GGA-PBEsol run on LaFeS3 (Pm-3m) finished: cell volume per atom = 18.3 Å^3/atom